TaNbO$_{5}$ (tantalum niobium oxide) [Pmc2$_{1}$, #26], uniaxial [010] strain of -1.5%; DFT-PBE; maximum distance from Ta to its first-shell neighbors 2.076 Å; avg. transverse strain ε$_{T}$ 0.275 %
TiTaSiGe [Pmmm, #47], biaxially strained by +2% in the (001) plane; DFT (r2SCAN); maximum distance from Ta to its first-shell neighbors 2.998 Å; ε$_{⊥}$ (normal to the (001) plane) -1.801 %
TaVSe5 [Pm], at 6 GPa; PBE+D3(BJ); maximum distance from Ta to its first-shell neighbors 2.542 Å; volume change -20.21 %
Ta2Se5 [Cmmm], at 1 GPa; DFT-PBE; maximum distance from Ta to its first-shell neighbors 2.654 Å; volume change -1.688 %
HfTa$_{2}$NbO$_{8}$ (hafnium tantalum niobium oxide) [Imm2, #44], uniaxial [010] strain of -3%; DFT (r2SCAN); maximum distance from Ta to its first-shell neighbors 2.097 Å; avg. transverse strain ε$_{T}$ 0.776 %
ordered Ta$_{0.75}$Nb$_{0.25}$S$_{2}$ [Pmm2, #25], biaxially strained by -0.5% in the (010) plane; PBE+D3(BJ); maximum distance from Ta to its first-shell neighbors 2.470 Å; ε$_{⊥}$ (normal to the (010) plane) 0.216 %
Ta$_{2}$O$_{5}$ (tantalum oxide) [Pmmn, #59], biaxially strained by +1% in the (001) plane; DFT-PBE; maximum distance from Ta to its first-shell neighbors 2.247 Å; ε$_{⊥}$ (normal to the (001) plane) -0.470 %
Ta$_{6}$CN$_{2}$ [C2/m, #12], biaxially strained by -2.4% in the (001) plane; DFT (r2SCAN); maximum distance from Ta to its first-shell neighbors 2.178 Å; ε$_{⊥}$ (normal to the (001) plane) 2.621 %